We ran PBE0 on Mg<sub>Hf</sub>-Y<sub>Hf</sub> in monoclinic hafnium(IV) oxide (P2<sub>1</sub>/c) (remark: the host may rearrange around Mg_Hf–Y_Hf(+1); the host may rearrange around Mg_Hf(+1)) and found that its binding energy (positive if they attract) (Mg_Hf(+1) + Y_Hf(0) → Mg_Hf–Y_Hf(+1)) is 0.89 eV.